{"formula": "gas-phase reaction V(NtBu)Me3 → V(NtBu)Me2 + Me", "xc": "a collision-limit estimate on ωB97M-V//PBE0-D3(BJ)", "remark": "not checked against measurements", "log10(k∞,max/s⁻¹) at 200 °C": -7.2, "log10(k∞,max/s⁻¹) at 300 °C": -2.8, "log10(k∞,max/s⁻¹) at 400 °C": 0.3}
{"formula": "the gas-phase reaction GaH2Br → GaHBr + H", "xc": "a collision-limit estimate on CCSD(T)//PBE0-D3(BJ)", "remark": "not checked against measurements", "log10(k∞,max/s⁻¹) at 200 °C": -19.6, "log10(k∞,max/s⁻¹) at 300 °C": -13.2, "log10(k∞,max/s⁻¹) at 400 °C": -8.7}
{"formula": "gas-phase reaction Ni(CO)3(PMe3) → Ni(CO)2(PMe3) + CO", "xc": "a collision-limit estimate on PBE0-D3(BJ)", "remark": "not checked against measurements", "log10(k∞,max/s⁻¹) at 200 °C": 4.6, "log10(k∞,max/s⁻¹) at 300 °C": 7.1, "log10(k∞,max/s⁻¹) at 400 °C": 8.8}
{"formula": "gas-phase reaction Co(vtms)(CO)2(NO) → Co(CO)2(NO) + SiMe3(vinyl)", "case": "vtms: vinyltrimethylsilane", "xc": "a collision-limit estimate on r2SCAN-D4//PBE0-D3(BJ)", "remark": "not checked against measurements; the functionals disagree widely; the program warned about an electronic state", "log10(k∞,max/s⁻¹) at 200 °C": 3.9, "log10(k∞,max/s⁻¹) at 300 °C": 6.7, "log10(k∞,max/s⁻¹) at 400 °C": 8.7}
{"formula": "gas-phase reaction SnMe3(CF3) → SnMe2(CF3) + Me", "xc": "a collision-limit estimate on PBE0-D3(BJ)", "remark": "not checked against measurements", "log10(k∞,max/s⁻¹) at 200 °C": -12.8, "log10(k∞,max/s⁻¹) at 300 °C": -7.3, "log10(k∞,max/s⁻¹) at 400 °C": -3.4}
{"formula": "gas-phase reaction Y(MeCp)3 → Y(MeCp)2 + MeCp", "xc": "a collision-limit estimate on r2SCAN-D4//PBE0-D3(BJ)", "remark": "not checked against measurements", "log10(k∞,max/s⁻¹) at 200 °C": -19.6, "log10(k∞,max/s⁻¹) at 300 °C": -12.5, "log10(k∞,max/s⁻¹) at 400 °C": -7.5}
{"formula": "gas-phase reaction Ga(NCO)3 → Ga(NCO)2 + NCO", "xc": "a collision-limit estimate on CCSD(T)//PBE0-D3(BJ)", "remark": "not checked against measurements", "log10(k∞,max/s⁻¹) at 200 °C": -27.2, "log10(k∞,max/s⁻¹) at 300 °C": -19.1, "log10(k∞,max/s⁻¹) at 400 °C": -13.5}
{"formula": "gas-phase reaction Ge(CF3)4 → Ge(CF3)3 + CF3", "xc": "a collision-limit estimate on ωB97M(2)//PBE0-D3(BJ)", "remark": "not checked against measurements", "log10(k∞,max/s⁻¹) at 200 °C": -13.8, "log10(k∞,max/s⁻¹) at 300 °C": -7.8, "log10(k∞,max/s⁻¹) at 400 °C": -3.6}
{"formula": "gas-phase reaction GaI → Ga + I", "xc": "a collision-limit estimate on CCSD(T)//PBE0-D3(BJ)", "remark": "not checked against measurements; spin-orbit coupling is treated only roughly", "log10(k∞,max/s⁻¹) at 200 °C": -21.8, "log10(k∞,max/s⁻¹) at 300 °C": -15.5, "log10(k∞,max/s⁻¹) at 400 °C": -11.0}
{"formula": "gas-phase reaction [In(NHtBu)3]2 → 2 In(NHtBu)3", "xc": "a collision-limit estimate on ωB97M-V//PBE0-D3(BJ)", "remark": "not checked against measurements", "log10(k∞,max/s⁻¹) at 200 °C": -1.2, "log10(k∞,max/s⁻¹) at 300 °C": 2.9, "log10(k∞,max/s⁻¹) at 400 °C": 5.8}
{"formula": "gas-phase reaction [GaHMe2]2 → 2 GaHMe2", "xc": "a collision-limit estimate on PBE0-D3(BJ)", "remark": "not checked against measurements", "log10(k∞,max/s⁻¹) at 200 °C": 7.6, "log10(k∞,max/s⁻¹) at 300 °C": 9.6, "log10(k∞,max/s⁻¹) at 400 °C": 11.0}
{"formula": "gas-phase reaction Y(tfac)3 → Y(tfac)2 + tfac", "case": "tfac: trifluoroacetylacetonato", "xc": "a collision-limit estimate on ωB97M(2)//PBE0-D3(BJ)", "remark": "not checked against measurements; the functionals disagree widely", "log10(k∞,max/s⁻¹) at 200 °C": -36.8, "log10(k∞,max/s⁻¹) at 300 °C": -26.7, "log10(k∞,max/s⁻¹) at 400 °C": -19.6}
{"formula": "gas-phase reaction W(CO)5 → W(CO)4 + CO", "xc": "a collision-limit estimate on r2SCAN-D4//PBE0-D3(BJ)", "remark": "not checked against measurements", "log10(k∞,max/s⁻¹) at 200 °C": -3.9, "log10(k∞,max/s⁻¹) at 300 °C": 0.0, "log10(k∞,max/s⁻¹) at 400 °C": 2.7}
{"formula": "gas-phase reaction Mg(nacnac)2 → Mg(nacnac) + nacnac", "case": "nacnac: N,N'-dimethyl-2,4-pentanediiminato", "xc": "a collision-limit estimate on ωB97M(2)//PBE0-D3(BJ)", "remark": "not checked against measurements", "log10(k∞,max/s⁻¹) at 200 °C": -29.3, "log10(k∞,max/s⁻¹) at 300 °C": -20.5, "log10(k∞,max/s⁻¹) at 400 °C": -14.3}
{"formula": "gas-phase reaction GeF3(OH) → GeF3 + OH", "xc": "a collision-limit estimate on r2SCAN-D4//PBE0-D3(BJ)", "remark": "not checked against measurements", "log10(k∞,max/s⁻¹) at 200 °C": -28.0, "log10(k∞,max/s⁻¹) at 300 °C": -20.0, "log10(k∞,max/s⁻¹) at 400 °C": -14.4}
{"formula": "gas-phase reaction Te(NMe2) → Te + NMe2", "xc": "a collision-limit estimate on CCSD(T)//PBE0-D3(BJ)", "remark": "not checked against measurements; spin-orbit coupling is treated only roughly", "log10(k∞,max/s⁻¹) at 200 °C": -3.8, "log10(k∞,max/s⁻¹) at 300 °C": -0.2, "log10(k∞,max/s⁻¹) at 400 °C": 2.3}
{"formula": "the gas-phase reaction InCl2(OMe) → InCl(OMe) + Cl", "xc": "a collision-limit estimate on ωB97M(2)//PBE0-D3(BJ)", "remark": "not checked against measurements", "log10(k∞,max/s⁻¹) at 200 °C": -23.5, "log10(k∞,max/s⁻¹) at 300 °C": -16.4, "log10(k∞,max/s⁻¹) at 400 °C": -11.5}
{"formula": "gas-phase reaction Mo(OEt)5 → Mo(OEt)4 + OEt", "xc": "a collision-limit estimate on PBE0-D3(BJ)", "remark": "not checked against measurements", "log10(k∞,max/s⁻¹) at 200 °C": -10.8, "log10(k∞,max/s⁻¹) at 300 °C": -5.2, "log10(k∞,max/s⁻¹) at 400 °C": -1.3}
{"formula": "the gas-phase reaction BiMe2Et → BiMe2 + Et", "xc": "a collision-limit estimate on PBE0-D3(BJ)", "remark": "not checked against measurements", "log10(k∞,max/s⁻¹) at 200 °C": -2.2, "log10(k∞,max/s⁻¹) at 300 °C": 1.5, "log10(k∞,max/s⁻¹) at 400 °C": 4.1}
{"formula": "the gas-phase reaction As(SMe)3 → As(SMe)2 + SMe", "xc": "a collision-limit estimate on CCSD(T)//PBE0-D3(BJ)", "remark": "not checked against measurements", "log10(k∞,max/s⁻¹) at 200 °C": -7.0, "log10(k∞,max/s⁻¹) at 300 °C": -2.5, "log10(k∞,max/s⁻¹) at 400 °C": 0.7}
{"formula": "gas-phase reaction BBr3(OMe2) → BBr3 + Me2O", "xc": "a collision-limit estimate on PBE0-D3(BJ)", "remark": "not checked against measurements", "log10(k∞,max/s⁻¹) at 200 °C": 12.6}
{"formula": "gas-phase reaction BH2Me → BHMe + H", "xc": "a collision-limit estimate on CCSD(T)//PBE0-D3(BJ)", "remark": "not checked against measurements", "log10(k∞,max/s⁻¹) at 200 °C": -31.4, "log10(k∞,max/s⁻¹) at 300 °C": -22.9, "log10(k∞,max/s⁻¹) at 400 °C": -17.0}
{"formula": "gas-phase reaction TeMe(NHMe) → TeMe + NHMe", "xc": "a collision-limit estimate on r2SCAN-D4//PBE0-D3(BJ)", "remark": "not checked against measurements; spin-orbit coupling is treated only roughly", "log10(k∞,max/s⁻¹) at 200 °C": -0.9, "log10(k∞,max/s⁻¹) at 300 °C": 2.4, "log10(k∞,max/s⁻¹) at 400 °C": 4.7}
{"formula": "gas-phase reaction SnH2Br2 → SnH2Br + Br", "xc": "a collision-limit estimate on r2SCAN-D4//PBE0-D3(BJ)", "remark": "not checked against measurements", "log10(k∞,max/s⁻¹) at 200 °C": -18.3, "log10(k∞,max/s⁻¹) at 300 °C": -12.1, "log10(k∞,max/s⁻¹) at 400 °C": -7.8}